Simulation summary

## platinum silicide (Pm-3m, no. 221)
WC results
computed band gap: 0.0 eV
measured: PtSi (B31, Pnma): band gap 0 eV (a metal, no gap)

## Si$_{8}$CGe$_{7}$ (C2, no. 5)
AM05 results
computed band gap: 0.3 eV

## magnesium orthotitanate (Fd-3m, no. 227), at the lattice parameters of Mg$_{2}$SiO$_{4}$
PBEsol+D3(BJ) results
computed band gap: 4.8 eV

## Ga$_{4}$Al$_{2}$P$_{5}$As (Cm, no. 8), (001) biaxial strain, ε = -1%
GW (G0W0@PBE) results
computed band gap: 2.0 eV